formula; symmetry; system; theory; remark; E_form [eV]
Ba2AuO2I; #166; neutral Au vacancy, 24-atom cell, chemical potentials of the pure elements; DFT-HSE06; doubtful: it includes the strain energy of another functional's geometry; 2.77
MgCd2HgTe4; Pm; neutral Mg interstitial, 32-atom cell, from the pure elements; MACE-MPA-0 (machine-learned potential); -; -0.18
BaPtBiO6; P312; neutral O interstitial, 27-atom cell, from the pure elements; DFT-HSE06; doubtful: it includes the strain energy of another functional's geometry; 0.40
Sn5Si7; #25; neutral Si vacancy (site 3 of 7), 24-site supercell, μ_Sn at the Sn-rich limit; DFT-r2SCAN; -; 2.69
La2RuIrP2O2; #115; neutral Ru-on-Ir antisite, 32-atom cell, chemical potentials of the pure elements; DFT-HSE06; doubtful: it includes the strain energy of another functional's geometry; -0.28
Pb4S3Te; #6; neutral interstitial Te, 32-atom cell, chemical potentials of the pure elements; MACE-MPA-0 (machine-learned potential); doubtful: it includes the strain energy of another functional's geometry; 1.97
AlB2P2As; P21; neutral P vacancy (next to 4 B), 48-atom cell, from the pure elements; BEEF-vdW; doubtful: it includes the strain energy of another functional's geometry; 4.63
Ti4GaAlN2; #187; neutral Ti vacancy (site 1 of 2), 32-atom cell, chemical potentials of the pure elements; DFT-HSE06; doubtful: it includes the strain energy of another functional's geometry; 3.54
Ca2Rh3Zn; #166; neutral Zn vacancy, 24-atom cell, chemical potentials of the pure elements; DFT-HSE06; doubtful: it includes the strain energy of another functional's geometry; 2.44
InGa4Al3N8; #6; neutral Ga-on-In antisite, 64-atom cell, chemical potentials of the pure elements; DFT-HSE06; -; -1.83
Mg2MnIr5B2; #127; neutral Ir-on-Mn antisite, 40-atom cell, chemical potentials of the pure elements; optB88-vdW; "not the ground state; doubtful: it includes the strain energy of another functional's geometry"; 1.71
CuAl4; #139; neutral O interstitial, 25-site supercell, μ_Al at the Al-rich limit; DFT-r2SCAN; -; -3.58
SnGe; #8; neutral H interstitial, 36-site supercell, μ_Ge at the Ge-rich limit; DFT-HSE06; doubtful: it includes the strain energy of another functional's geometry; 1.40
ScTeS; #63; neutral Sc vacancy, 36-atom cell, chemical potentials of the pure elements; DFT-r2SCAN; doubtful; 4.15
Pb8S4SeTe3; #2; neutral Pb vacancy (site 3 of 4), 32-atom cell, chemical potentials of the pure elements; AM05; doubtful: it includes the strain energy of another functional's geometry; 2.34
RuRh3; #221; neutral Ru vacancy, 32-site supercell, μ_Rh at the Rh-rich limit; PET-OMat-S (machine-learned potential); -; 1.15
V6WO12; #148; neutral O vacancy (4-fold site), 38-atom cell, chemical potentials of the pure elements; DFT-HSE06; doubtful: it includes the strain energy of another functional's geometry; 5.09
Nb14RuPt; Cmmm; neutral H interstitial, 32-atom cell, from the pure elements; DFT-PBEsol; -; -0.44
In2GaSb3; P3m1; neutral In-on-Sb antisite (site 4 of 6), 36-atom cell, from the pure elements; AM05; doubtful: it includes the strain energy of another functional's geometry; 1.30
UFe8Al4; #12; neutral U-on-Fe antisite (site 2 of 2), 26-atom cell, chemical potentials of the pure elements; DFT-r2SCAN; doubtful: it includes the strain energy of another functional's geometry; -0.61
La2Rh2Au; P4/mbm; neutral La interstitial, 30-atom cell, from the pure elements; DFT-HSE06; doubtful: it includes the strain energy of another functional's geometry; 2.05
PbBi3Fe3TiO12; P1; neutral O vacancy (site 6 of 12), 40-atom cell, from the pure elements; DFT-r2SCAN; not the ground state; 3.44
La6SnO12; #148; neutral interstitial La, 38-atom cell, chemical potentials of the pure elements; MACE-MPA-0 (machine-learned potential); -; -7.74
NbVI6; #162; neutral vanadium-on-I antisite, 24-atom cell, chemical potentials of the pure elements; r2SCAN+D3(BJ)-ATM; doubtful: the cell isn't fully relaxed; 3.93
MgCdZn2Te4; #160; neutral Cd-on-Zn antisite (site 1 of 2), 32-atom cell, chemical potentials of the pure elements; DFT-PBEsol; -; 0.00
BaMgAuAg; R3m; neutral Mg vacancy, 32-atom cell, from the pure elements; DFT-HSE06; doubtful: it includes the strain energy of another functional's geometry; 1.13
Li4OsH6; #167; neutral Os vacancy, 44-atom cell, chemical potentials of the pure elements; DFT (LDA); doubtful: it includes the strain energy of another functional's geometry; 5.87
MgSn2O5; #36; neutral O vacancy (site 3 of 5), 32-atom cell, chemical potentials of the pure elements; SevenNet-0 (machine-learned potential); -; 4.00
Hf2ZrSn2S10; #8; neutral S vacancy (site 3 of 10), 30-atom cell, chemical potentials of the pure elements; vdW-DF-cx; doubtful: it includes the strain energy of another functional's geometry; 2.54
PdAu3In3Sn3; P3m1; neutral Sn-on-Au antisite (next to 1 Au, 1 In and 6 Sn), 30-atom cell, from the pure elements; PET-MAD-S 1.6 (machine-learned potential); -; 0.95
UPd5Al2; #69; neutral N interstitial, 32-atom cell, chemical potentials of the pure elements; DFT (LDA); doubtful: it includes the strain energy of another functional's geometry; -0.49
Ir5In3; #65; neutral Ir vacancy (site 2 of 3), 32-site supercell, μ_In at the In-rich limit; DFT-HSE06; doubtful: it includes the strain energy of another functional's geometry; 0.76